Relaxed structures from a DFT study of Sn on Al's site at the threading edge (a-type) dislocation in AlN (P63mc)

They can include metastable forms and reference structures, such as a clean host or a free molecule. Learned potentials proposed many of the starting structures, and made any amorphous part.

The defect in the perfect supercell (Al335N336Sn, net moment 1 μB), relaxed in r2SCAN:
672
Lattice="17.088 -18.8346 0 20.1949 18.8346 0 0 0 9.9566" pbc="T T T"
Sn 17.087 -17.183 0.026
N 15.536 -14.341 1.895
N 18.641 -14.341 1.895
N 21.756 -14.347 1.885
N 10.87 -11.657 1.885
N 13.975 -11.654 1.888
N 17.088 -11.655 1.892
N 20.201 -11.654 1.888
N 23.307 -11.657 1.886
N 9.319 -8.968 1.884
N 12.425 -8.966 1.886
N 15.534 -8.967 1.888
N 18.643 -8.967 1.888
N 21.751 -8.966 1.886
N 24.857 -8.967 1.885
N 7.768 -6.279 1.883
N 10.875 -6.278 1.884
N 13.982 -6.278 1.885
N 17.089 -6.278 1.886
N 20.195 -6.277 1.885
N 23.302 -6.277 1.885
N 26.408 -6.278 1.883
N 29.514 -6.28 1.882
N 6.218 -3.59 1.882
N 9.324 -3.588 1.883
N 12.43 -3.588 1.884
N 15.536 -3.587 1.885
N 18.642 -3.587 1.885
N 21.747 -3.587 1.884
N 24.853 -3.587 1.884
N 27.959 -3.588 1.883
N 31.065 -3.59 1.881
N 1.565 -0.889 1.887
N 4.671 -0.899 1.878
N 7.775 -0.897 1.882
N 10.88 -0.897 1.883
N 13.984 -0.897 1.884
N 17.089 -0.897 1.884
N 20.194 -0.896 1.884
N 23.299 -0.896 1.883
N 26.403 -0.896 1.883
N 29.508 -0.897 1.882
N 32.612 -0.899 1.877
N 35.717 -0.889 1.887
N 3.114 1.792 1.884
N 6.23 1.798 1.884
N 9.331 1.796 1.884
N 12.434 1.795 1.884
N 15.537 1.794 1.883
N 18.641 1.794 1.883
N 21.745 1.795 1.883
N 24.849 1.795 1.883
N 27.951 1.796 1.883
N 31.053 1.798 1.884
N 34.169 1.792 1.883
N 7.775 4.488 1.884
N 10.88 4.486 1.884
N 13.984 4.485 1.883
N 17.089 4.485 1.883
N 20.194 4.485 1.883
N 23.298 4.485 1.883
N 26.403 4.486 1.883
N 29.508 4.487 1.884
N 32.616 4.487 1.885
N 9.325 7.177 1.884
N 12.43 7.175 1.883
N 15.536 7.175 1.883
N 18.641 7.175 1.882
N 21.747 7.175 1.882
N 24.852 7.176 1.883
N 27.958 7.176 1.884
N 10.875 9.866 1.883
N 13.981 9.864 1.882
N 17.088 9.865 1.882
N 20.194 9.865 1.881
N 23.301 9.865 1.882
N 26.408 9.865 1.883
N 15.532 12.552 1.881
N 18.641 12.555 1.88
N 21.748 12.555 1.88
N 24.857 12.553 1.882
N 17.083 15.24 1.88
N 20.195 15.249 1.875
N 23.306 15.24 1.881
N 17.088 -16.999 2.196
Al 13.977 -15.243 2.472
Al 20.199 -15.243 2.473
Al 12.422 -12.553 2.476
Al 21.754 -12.553 2.477
Al 15.529 -12.544 2.481
Al 18.648 -12.544 2.481
Al 10.872 -9.864 2.475
Al 13.978 -9.861 2.477
Al 17.088 -9.861 2.479
Al 20.198 -9.86 2.477
Al 23.305 -9.863 2.475
Al 26.411 -9.865 2.474
Al 9.321 -7.175 2.473
Al 12.427 -7.173 2.475
Al 15.535 -7.173 2.476
Al 18.642 -7.173 2.476
Al 21.75 -7.173 2.475
Al 24.856 -7.174 2.474
Al 27.961 -7.175 2.473
Al 4.665 -4.489 2.471
Al 7.771 -4.486 2.472
Al 10.877 -4.484 2.473
Al 13.983 -4.484 2.474
Al 17.089 -4.484 2.474
Al 20.195 -4.484 2.474
Al 23.301 -4.484 2.474
Al 26.406 -4.484 2.473
Al 29.512 -4.486 2.471
Al 3.119 -1.8 2.466
Al 6.222 -1.796 2.471
Al 9.327 -1.794 2.472
Al 12.432 -1.794 2.473
Al 15.537 -1.794 2.474
Al 18.642 -1.794 2.474
Al 21.747 -1.794 2.473
Al 24.851 -1.794 2.473
Al 27.956 -1.795 2.472
Al 31.061 -1.796 2.47
Al 34.163 -1.801 2.466
Al 1.585 0.887 2.543
Al 4.679 0.894 2.467
Al 7.78 0.896 2.474
Al 10.882 0.897 2.473
Al 13.986 0.897 2.473
Al 17.089 0.897 2.473
Al 20.194 0.897 2.473
Al 23.297 0.897 2.473
Al 26.401 0.897 2.473
Al 29.503 0.896 2.473
Al 32.604 0.894 2.467
Al 35.698 0.887 2.542
Al 6.223 3.59 2.474
Al 9.328 3.589 2.473
Al 12.432 3.588 2.473
Al 15.537 3.588 2.473
Al 18.641 3.588 2.473
Al 21.746 3.588 2.473
Al 24.851 3.588 2.473
Al 27.955 3.589 2.473
Al 31.06 3.59 2.474
Al 7.773 6.281 2.474
Al 10.878 6.279 2.473
Al 13.983 6.279 2.473
Al 17.089 6.279 2.472
Al 20.194 6.279 2.472
Al 23.299 6.279 2.472
Al 26.405 6.279 2.473
Al 29.511 6.28 2.474
Al 12.428 8.969 2.473
Al 15.535 8.969 2.472
Al 18.641 8.969 2.471
Al 21.747 8.969 2.471
Al 24.854 8.969 2.472
Al 27.961 8.969 2.473
Al 13.979 11.657 2.472
Al 17.087 11.659 2.47
Al 20.195 11.659 2.47
Al 23.302 11.659 2.47
Al 26.41 11.658 2.472
Al 15.53 14.346 2.471
Al 18.641 14.35 2.467
Al 21.748 14.35 2.468
Al 20.195 17.046 2.459
Al 17.088 -15.186 2.56
N 13.976 -15.237 4.369
N 17.088 -15.204 4.447
N 20.201 -15.237 4.369
N 12.424 -12.552 4.376
N 21.753 -12.552 4.376
N 15.53 -12.545 4.38
N 18.647 -12.545 4.38
N 10.873 -9.864 4.374
N 13.979 -9.861 4.376
N 17.088 -9.863 4.378
N 20.198 -9.86 4.377
N 23.304 -9.863 4.375
N 26.41 -9.865 4.373
N 9.322 -7.175 4.373
N 12.428 -7.173 4.374
N 15.535 -7.174 4.375
N 18.642 -7.173 4.375
N 21.749 -7.173 4.374
N 24.855 -7.174 4.373
N 27.961 -7.175 4.372
N 4.666 -4.489 4.37
N 7.771 -4.486 4.372
N 10.877 -4.484 4.373
N 13.983 -4.484 4.374
N 17.089 -4.484 4.374
N 20.195 -4.484 4.374
N 23.3 -4.484 4.373
N 26.406 -4.485 4.372
N 29.511 -4.486 4.371
N 3.121 -1.803 4.364
N 6.222 -1.796 4.371
N 9.327 -1.795 4.372
N 12.432 -1.794 4.373
N 15.537 -1.794 4.373
N 18.642 -1.794 4.373
N 21.746 -1.794 4.373
N 24.851 -1.794 4.372
N 27.956 -1.795 4.371
N 31.061 -1.796 4.37
N 34.162 -1.803 4.363
N 1.585 0.885 4.429
N 4.68 0.895 4.363
N 7.78 0.896 4.372
N 10.882 0.896 4.372
N 13.985 0.897 4.373
N 17.089 0.897 4.373
N 20.194 0.897 4.373
N 23.298 0.897 4.372
N 26.401 0.897 4.372
N 29.503 0.896 4.371
N 32.603 0.895 4.363
N 35.698 0.885 4.428
N 6.221 3.59 4.374
N 9.327 3.589 4.373
N 12.432 3.588 4.373
N 15.537 3.588 4.372
N 18.641 3.587 4.372
N 21.746 3.588 4.372
N 24.851 3.588 4.372
N 27.956 3.589 4.372
N 31.062 3.59 4.373
N 7.771 6.28 4.374
N 10.877 6.279 4.373
N 13.983 6.278 4.372
N 17.088 6.278 4.372
N 20.194 6.278 4.372
N 23.3 6.279 4.372
N 26.406 6.279 4.372
N 29.512 6.28 4.373
N 12.428 8.968 4.372
N 15.534 8.968 4.371
N 18.641 8.969 4.371
N 21.748 8.969 4.371
N 24.854 8.969 4.372
N 27.962 8.969 4.373
N 13.978 11.657 4.371
N 17.087 11.658 4.37
N 20.195 11.659 4.37
N 23.303 11.658 4.37
N 26.411 11.658 4.371
N 15.528 14.345 4.37
N 18.639 14.348 4.367
N 21.75 14.348 4.368
N 20.195 17.036 4.356
Al 17.088 -17.037 4.942
Al 15.517 -14.332 4.986
Al 18.659 -14.332 4.986
Al 21.758 -14.346 4.964
Al 10.869 -11.657 4.964
Al 13.975 -11.652 4.967
Al 17.088 -11.656 4.97
Al 20.201 -11.652 4.968
Al 23.307 -11.656 4.964
Al 9.319 -8.968 4.963
Al 12.425 -8.966 4.964
Al 15.534 -8.966 4.966
Al 18.643 -8.966 4.966
Al 21.752 -8.965 4.965
Al 24.858 -8.967 4.963
Al 7.768 -6.279 4.961
Al 10.875 -6.277 4.963
Al 13.982 -6.277 4.964
Al 17.089 -6.277 4.964
Al 20.195 -6.277 4.964
Al 23.302 -6.277 4.963
Al 26.408 -6.278 4.962
Al 29.514 -6.279 4.961
Al 6.218 -3.59 4.96
Al 9.324 -3.588 4.961
Al 12.43 -3.587 4.963
Al 15.536 -3.587 4.963
Al 18.642 -3.587 4.963
Al 21.747 -3.587 4.963
Al 24.853 -3.587 4.962
Al 27.959 -3.588 4.961
Al 31.065 -3.59 4.96
Al 1.562 -0.924 4.957
Al 4.668 -0.899 4.959
Al 7.774 -0.898 4.961
Al 10.879 -0.897 4.962
Al 13.984 -0.897 4.962
Al 17.089 -0.897 4.963
Al 20.194 -0.896 4.962
Al 23.299 -0.897 4.962
Al 26.404 -0.897 4.961
Al 29.508 -0.898 4.96
Al 32.615 -0.899 4.959
Al 35.721 -0.924 4.956
Al 3.141 1.804 4.958
Al 6.229 1.794 4.96
Al 9.331 1.795 4.962
Al 12.433 1.794 4.962
Al 15.537 1.794 4.962
Al 18.642 1.794 4.962
Al 21.746 1.794 4.962
Al 24.849 1.794 4.962
Al 27.952 1.795 4.961
Al 31.054 1.794 4.96
Al 34.142 1.804 4.958
Al 7.775 4.487 4.963
Al 10.879 4.486 4.962
Al 13.984 4.485 4.962
Al 17.089 4.485 4.962
Al 20.194 4.485 4.962
Al 23.299 4.485 4.962
Al 26.403 4.486 4.962
Al 29.508 4.486 4.963
Al 32.614 4.489 4.964
Al 9.325 7.177 4.963
Al 12.43 7.175 4.962
Al 15.536 7.175 4.961
Al 18.641 7.175 4.961
Al 21.747 7.176 4.961
Al 24.853 7.176 4.961
Al 27.958 7.176 4.962
Al 10.875 9.866 4.962
Al 13.981 9.865 4.961
Al 17.088 9.865 4.96
Al 20.194 9.866 4.96
Al 23.301 9.865 4.96
Al 26.408 9.865 4.961
Al 15.532 12.553 4.96
Al 18.64 12.555 4.958
Al 21.749 12.555 4.959
Al 24.857 12.553 4.96
Al 17.082 15.24 4.958
Al 20.195 15.243 4.955
Al 23.308 15.24 4.958
N 1.559 -0.931 6.839
N 35.723 -0.931 6.839
N 3.151 1.814 6.835
N 34.131 1.814 6.835
N 17.088 -17.056 6.872
N 15.519 -14.344 6.878
N 18.658 -14.344 6.878
N 21.761 -14.343 6.865
N 10.869 -11.656 6.864
N 13.977 -11.655 6.867
N 17.088 -11.66 6.871
N 20.2 -11.655 6.867
N 23.308 -11.656 6.864
N 9.319 -8.968 6.862
N 12.426 -8.967 6.864
N 15.534 -8.968 6.866
N 18.642 -8.968 6.866
N 21.751 -8.966 6.864
N 24.858 -8.967 6.863
N 7.768 -6.279 6.861
N 10.875 -6.278 6.862
N 13.982 -6.278 6.864
N 17.089 -6.278 6.864
N 20.195 -6.278 6.864
N 23.302 -6.277 6.863
N 26.408 -6.278 6.862
N 29.514 -6.28 6.861
N 6.218 -3.59 6.86
N 9.324 -3.588 6.861
N 12.43 -3.588 6.862
N 15.536 -3.588 6.863
N 18.642 -3.587 6.863
N 21.747 -3.587 6.863
N 24.853 -3.587 6.862
N 27.959 -3.588 6.861
N 31.065 -3.59 6.859
N 4.666 -0.897 6.861
N 7.775 -0.897 6.861
N 10.88 -0.897 6.862
N 13.984 -0.897 6.862
N 17.089 -0.897 6.862
N 20.194 -0.897 6.862
N 23.299 -0.896 6.862
N 26.403 -0.897 6.861
N 29.508 -0.897 6.86
N 32.616 -0.898 6.86
N 6.233 1.796 6.858
N 9.333 1.796 6.86
N 12.434 1.795 6.861
N 15.538 1.794 6.862
N 18.642 1.794 6.862
N 21.745 1.794 6.861
N 24.848 1.795 6.861
N 27.95 1.796 6.86
N 31.05 1.796 6.858
N 7.777 4.488 6.862
N 10.88 4.486 6.862
N 13.985 4.485 6.861
N 17.089 4.485 6.861
N 20.194 4.485 6.861
N 23.298 4.485 6.861
N 26.402 4.486 6.861
N 29.506 4.488 6.862
N 32.611 4.491 6.864
N 9.325 7.177 6.862
N 12.43 7.175 6.861
N 15.536 7.175 6.861
N 18.641 7.175 6.861
N 21.747 7.175 6.861
N 24.852 7.176 6.861
N 27.958 7.176 6.862
N 10.875 9.866 6.862
N 13.981 9.864 6.86
N 17.087 9.864 6.86
N 20.194 9.864 6.86
N 23.301 9.864 6.86
N 26.408 9.864 6.861
N 15.532 12.551 6.859
N 18.64 12.552 6.858
N 21.749 12.552 6.858
N 24.858 12.552 6.859
N 17.081 15.238 6.857
N 20.195 15.237 6.855
N 23.308 15.238 6.857
Al 17.088 -15.242 7.421
Al 4.665 -4.49 7.449
Al 29.512 -4.486 7.45
Al 6.221 -1.796 7.449
Al 31.061 -1.796 7.449
Al 1.607 0.877 7.361
Al 7.782 0.897 7.45
Al 29.501 0.897 7.449
Al 35.676 0.876 7.361
Al 31.058 3.589 7.45
Al 15.535 8.968 7.45
Al 18.641 8.968 7.449
Al 21.747 8.969 7.449
Al 13.979 11.657 7.45
Al 17.086 11.657 7.449
Al 20.195 11.658 7.448
Al 23.303 11.658 7.449
Al 26.41 11.657 7.45
Al 15.529 14.344 7.448
Al 18.639 14.346 7.446
Al 21.751 14.346 7.446
Al 20.195 17.032 7.441
Al 13.965 -15.244 7.456
Al 20.211 -15.244 7.456
Al 12.421 -12.552 7.454
Al 15.53 -12.55 7.462
Al 21.755 -12.551 7.454
Al 18.647 -12.55 7.462
Al 10.872 -9.863 7.453
Al 13.979 -9.862 7.455
Al 17.088 -9.864 7.456
Al 20.198 -9.861 7.455
Al 23.305 -9.863 7.453
Al 26.411 -9.864 7.452
Al 9.321 -7.175 7.451
Al 12.428 -7.173 7.453
Al 15.535 -7.174 7.454
Al 18.642 -7.174 7.454
Al 21.749 -7.173 7.453
Al 24.856 -7.174 7.452
Al 27.961 -7.175 7.451
Al 7.771 -4.486 7.45
Al 10.877 -4.484 7.451
Al 13.983 -4.484 7.452
Al 17.089 -4.484 7.453
Al 20.195 -4.484 7.452
Al 23.301 -4.484 7.452
Al 26.406 -4.485 7.451
Al 3.115 -1.804 7.453
Al 9.327 -1.795 7.451
Al 12.432 -1.794 7.451
Al 15.537 -1.794 7.452
Al 18.642 -1.794 7.452
Al 21.746 -1.794 7.452
Al 24.851 -1.794 7.451
Al 27.956 -1.795 7.45
Al 34.167 -1.804 7.452
Al 4.683 0.897 7.451
Al 10.883 0.897 7.451
Al 13.986 0.897 7.451
Al 17.089 0.897 7.451
Al 20.193 0.897 7.451
Al 23.297 0.897 7.451
Al 26.4 0.897 7.45
Al 32.6 0.897 7.451
Al 6.226 3.589 7.45
Al 9.329 3.588 7.451
Al 12.433 3.588 7.451
Al 15.537 3.588 7.451
Al 18.642 3.588 7.451
Al 21.746 3.588 7.451
Al 24.85 3.588 7.451
Al 27.954 3.589 7.451
Al 7.773 6.281 7.452
Al 10.878 6.279 7.451
Al 13.983 6.278 7.451
Al 17.089 6.278 7.45
Al 20.194 6.278 7.45
Al 23.299 6.279 7.45
Al 26.405 6.279 7.451
Al 29.51 6.28 7.452
Al 12.428 8.969 7.451
Al 24.854 8.969 7.45
Al 27.961 8.969 7.451
N 1.8 0.809 9.215
N 35.482 0.808 9.214
N 17.089 -15.178 9.327
N 4.67 -4.496 9.348
N 7.774 -4.488 9.35
N 29.509 -4.488 9.349
N 6.229 -1.801 9.348
N 27.953 -1.796 9.35
N 31.053 -1.801 9.347
N 7.796 0.895 9.349
N 26.396 0.896 9.35
N 29.487 0.895 9.349
N 20.194 6.278 9.35
N 15.534 8.968 9.35
N 18.641 8.968 9.349
N 21.748 8.968 9.349
N 24.854 8.969 9.35
N 13.977 11.655 9.349
N 17.086 11.657 9.349
N 20.195 11.657 9.348
N 23.303 11.657 9.349
N 26.412 11.656 9.35
N 15.524 14.339 9.348
N 18.639 14.345 9.346
N 21.75 14.345 9.346
N 20.195 17.04 9.341
N 13.967 -15.244 9.36
N 20.21 -15.243 9.36
N 12.422 -12.551 9.354
N 21.755 -12.55 9.354
N 15.529 -12.544 9.361
N 18.648 -12.544 9.361
N 10.873 -9.863 9.353
N 13.979 -9.86 9.354
N 17.088 -9.863 9.356
N 20.198 -9.86 9.355
N 23.304 -9.863 9.353
N 26.41 -9.864 9.351
N 9.323 -7.175 9.351
N 12.428 -7.173 9.352
N 15.535 -7.174 9.354
N 18.642 -7.173 9.354
N 21.749 -7.173 9.353
N 24.855 -7.174 9.351
N 27.96 -7.176 9.35
N 10.878 -4.485 9.351
N 13.983 -4.484 9.352
N 17.089 -4.484 9.352
N 20.194 -4.484 9.352
N 23.3 -4.484 9.351
N 26.405 -4.485 9.351
N 3.13 -1.823 9.352
N 9.33 -1.796 9.35
N 12.433 -1.795 9.351
N 15.537 -1.794 9.351
N 18.642 -1.794 9.351
N 21.746 -1.794 9.351
N 24.85 -1.794 9.351
N 34.152 -1.824 9.352
N 4.729 0.893 9.35
N 10.887 0.896 9.35
N 13.987 0.896 9.351
N 17.09 0.897 9.351
N 20.193 0.897 9.351
N 23.296 0.896 9.351
N 32.554 0.893 9.35
N 6.228 3.592 9.351
N 9.33 3.589 9.351
N 12.433 3.588 9.351
N 15.537 3.587 9.351
N 18.641 3.587 9.35
N 21.746 3.588 9.35
N 24.85 3.588 9.351
N 27.953 3.589 9.351
N 31.055 3.591 9.351
N 7.773 6.282 9.352
N 10.877 6.279 9.351
N 13.983 6.278 9.35
N 17.088 6.278 9.35
N 23.3 6.278 9.35
N 26.405 6.279 9.351
N 29.511 6.281 9.351
N 12.427 8.968 9.35
N 27.962 8.969 9.351
Al 21.765 -14.343 9.943
Al 10.868 -11.656 9.942
Al 13.973 -11.651 9.945
Al 17.088 -11.654 9.948
Al 20.203 -11.651 9.945
Al 23.309 -11.655 9.942
Al 9.319 -8.968 9.941
Al 12.425 -8.965 9.943
Al 15.534 -8.966 9.944
Al 18.643 -8.966 9.944
Al 21.752 -8.965 9.943
Al 24.858 -8.967 9.941
Al 7.769 -6.28 9.94
Al 10.875 -6.277 9.941
Al 13.982 -6.277 9.942
Al 17.089 -6.277 9.943
Al 20.195 -6.277 9.942
Al 23.302 -6.277 9.941
Al 26.408 -6.278 9.94
Al 29.513 -6.28 9.939
Al 6.22 -3.592 9.938
Al 9.325 -3.589 9.94
Al 12.43 -3.588 9.941
Al 15.536 -3.587 9.941
Al 18.642 -3.587 9.941
Al 21.747 -3.587 9.941
Al 24.853 -3.587 9.94
Al 27.958 -3.589 9.939
Al 31.062 -3.593 9.937
Al 1.578 -0.916 9.933
Al 4.677 -0.904 9.933
Al 7.778 -0.898 9.938
Al 10.881 -0.897 9.94
Al 13.985 -0.897 9.941
Al 17.089 -0.897 9.941
Al 20.194 -0.897 9.941
Al 23.298 -0.897 9.94
Al 26.402 -0.897 9.94
Al 29.504 -0.899 9.938
Al 32.606 -0.904 9.933
Al 35.704 -0.917 9.933
Al 3.194 1.793 9.934
Al 6.255 1.797 9.942
Al 9.339 1.795 9.941
Al 12.436 1.794 9.94
Al 15.538 1.794 9.94
Al 18.642 1.794 9.94
Al 21.745 1.794 9.94
Al 24.847 1.795 9.94
Al 27.944 1.795 9.94
Al 31.028 1.797 9.942
Al 34.089 1.793 9.934
Al 7.779 4.489 9.941
Al 10.881 4.486 9.941
Al 13.985 4.485 9.94
Al 17.089 4.485 9.94
Al 20.194 4.485 9.94
Al 23.298 4.485 9.94
Al 26.402 4.486 9.94
Al 29.504 4.489 9.941
Al 32.607 4.492 9.943
Al 9.326 7.177 9.941
Al 12.43 7.175 9.94
Al 15.536 7.175 9.94
Al 18.641 7.175 9.939
Al 21.747 7.175 9.939
Al 24.852 7.176 9.94
Al 27.958 7.177 9.941
Al 10.875 9.866 9.94
Al 13.98 9.863 9.939
Al 17.088 9.864 9.939
Al 20.194 9.865 9.938
Al 23.301 9.865 9.939
Al 26.408 9.864 9.94
Al 15.53 12.549 9.938
Al 24.859 12.55 9.939
Al 18.641 12.553 9.937
Al 21.748 12.553 9.937
Al 17.078 15.229 9.938
Al 20.195 15.243 9.931
Al 23.311 15.23 9.938
Al 15.517 -14.332 9.95
Al 18.66 -14.332 9.95
